First-principles data

r2SCAN+rVV10 run on (0001) face of beta-Si₃N₄ bearing 6.0 NH₂ and 6.0 NH species per square nanometre, C atom (in a molecule with no bond to the surface; bonded to 3 H and N; one of 10 alike) of intact adsorbed Ta(NMe2)5, coverage 0.67 per nm² finished: shortest bond length C-H = 1.09 Å, longest bond length C-H = 1.10 Å, bond length C-N = 1.45 Å, height above the adsorbate-free surface's top heavy atom = 7.5 Å
r2SCAN+rVV10 run on hydroxylated α-cristobalite SiO₂(101) (single silanols, 4.9 OH/nm²), C atom (in C4H9O2Sb; bonded to 3 H and C; one of 2 alike) of the adsorbed product of the step O-Sb(OEt)2* + H → O-Sb(OEt)(OCHMe)* + H2 (earlier: Sb(OEt)3 binds at O-H and loses OEt as EtOH), coverage 0.61 per nm² (remark: the product may have lower forms) finished: shortest bond length C-H = 1.09 Å, longest bond length C-H = 1.10 Å, bond length C-C = 1.48 Å, height above the adsorbate-free surface's top heavy atom = 2.2 Å
r2SCAN+rVV10 run on monoclinic HfO₂(1̄11) hydroxylated to 2.3 bridged and 2.3 terminal OH groups/nm², C atom (in C16H41HfN4; bonded to 2 H, N and C; C-N 1.48 Å, C-C 1.52 Å; one of 3 alike) of reacted Hf(NEt2)4 (turned into C16H41HfN4 (with H from the slab, on O)), coverage 0.57 per nm² (remark: other products may be lower) finished: shortest bond length C-H = 1.09 Å, longest bond length C-H = 1.11 Å, height above the adsorbate-free surface's top heavy atom = 1.3 Å
r2SCAN+rVV10 run on hydroxylated (0001) slab of wurtzite ZnO (bridging OH: 5.6 nm⁻²), C atom (in C4H13N2Si; bonded to 3 H and N; one of 4 alike) of the adsorbed product of the step O-H* + SiH(NMe2)3 → O-SiH(NMe2)2* + HNMe2, coverage 0.92 per nm² (remark: the slab has an unscreened polarization field; the product may have lower forms) finished: shortest bond length C-H = 1.09 Å, longest bond length C-H = 1.11 Å, bond length C-N = 1.45 Å, height above the adsorbate-free surface's top heavy atom = 1.8 Å
r2SCAN+rVV10 run on adsorbate-free (100) surface of Si₀.₅Ge₀.₅ with p(2×2)-ordered tilted dimers, C atom (in C9H17HfN2; bonded to 3 H and N; one of 4 alike) of reacted HfCp(NMe2)3 (split into C9H17HfN2 (on Ge) and C2H6N (on Si)), coverage 0.82 per nm² (remark: one random arrangement of the alloy; other products may be lower) finished: shortest bond length C-H = 1.09 Å, longest bond length C-H = 1.10 Å, bond length C-N = 1.44 Å, height above the adsorbate-free surface's top heavy atom = 4.7 Å
r2SCAN+rVV10 run on (110) surface of molybdenum with a 2×1 superstructure of oxygen in threefold hollows at half-monolayer coverage, C atom (in C3H8N; bonded to 3 H and N) of reacted Zr(NEtMe)4 (split into C9H24N3Zr (on Mo and O) and C3H8N (on Mo)), coverage 0.55 per nm² (remark: other products may be lower) finished: shortest bond length C-H = 1.09 Å, longest bond length C-H = 1.11 Å, bond length C-N = 1.46 Å, height above the adsorbate-free surface's top heavy atom = 1.5 Å
r2SCAN+rVV10 run on clean m-ZrO₂(1̄11), C atom (bonded to 3 H and N; C-N 1.45 Å) of intact adsorbed Ti(NMe2)4, coverage 0.75 per nm² finished: shortest bond length C-H = 1.09 Å, longest bond length C-H = 1.11 Å, height above the adsorbate-free surface's top heavy atom = 1.2 Å
r2SCAN+rVV10 run on clean (111) surface of Cu₂O, C atom (in C4H10AlO; bonded to 3 H and Al) of reacted AlMe2(OiPr) (split into C4H10AlO (on Cu and O) and CH3 (on O)), coverage 0.81 per nm² (remark: another termination may be more stable; the surface is metastable, as it has a lower form; includes a rearrangement of the slab; other products may be lower) finished: shortest bond length C-H = 1.09 Å, longest bond length C-H = 1.10 Å, bond length C-Al = 1.95 Å, height above the adsorbate-free surface's top heavy atom = 2.3 Å
r2SCAN+rVV10 run on clean W(110), C atom (bonded to 2 H, N and C; one of 2 alike) of intact adsorbed trimethyl(pyrrolidino)silane, coverage 0.88 per nm² finished: shortest bond length C-H = 1.09 Å, longest bond length C-H = 1.11 Å, bond length C-N = 1.51 Å, bond length C-C = 1.52 Å, height above the adsorbate-free surface's top heavy atom = 3.0 Å